compound	symmetry	functional	P-wave modulus M as provided to AMSET [GPa]
tetraindium triselenide	Pnnm, No. 58	strained cells' stresses (r²SCAN+rVV10)	58